Simulation summary

1. Ru2Pt2NiAl5 [P4mm], (110) surface, 4.4 Å film: MACE-MPA-0 (machine-learned potential) surface energy 1.6 J/m2